Simulation summary

| crystal | symmetry | method | result | experiment |
|---|---|---|---|---|
| Y2IrO5 | C2/m, monoclinic | r²SCAN | magnetic moment 0.00 μB per atom | - |
| Mn3MoO6 | R3, rhombohedral | r²SCAN+U | gain of a spin spiral over the lowest collinear order 0.0 meV per magnetic atom; twist of the spin spiral 0 ° per nm; angle from collinear of the spiral's nearest spins that turn 0.00 ° | - |
| LuMoO4F | P2_1/c, monoclinic | r²SCAN | electronic permittivity by r2SCAN 3.54 | - |
| LaIrCl | P4/nmm | r²SCAN+rVV10 | magnetic moment 0.00 μB per atom | - |
| LiSbS2 | P-3m1, trigonal | HSE06 with spin-orbit coupling | computed band gap 1.42 eV | - |
| HfGe2N4 | Pbam, orthorhombic | r²SCAN | density 7.41 g/cm³; energy above competing phases 56 meV/atom; cohesive energy 5.43 eV/atom | - |
| MgTa2Mn | I4/mmm, tetragonal | r²SCAN | volume 17.3 Å³ per atom | - |
| tetragonal tungsten trioxide | P4/ncc, tetragonal | r²SCAN+rVV10 | computed band gap 1.54 eV | WO3 (P21/c): band gap 2.8 eV (approximate) |
| LiSrP | Pnma | r²SCAN | bulk modulus 45 GPa | - |
| BiCuO3 | R3c, rhombohedral | r²SCAN | volume 11.7 Å³ per atom | - |
| Sc4Si | P-1, triclinic | r²SCAN | formation energy -0.38 eV per atom | - |
| GdRuO4(110) | Pca2_1, orthorhombic | r²SCAN | ionization energy 5.51 eV | - |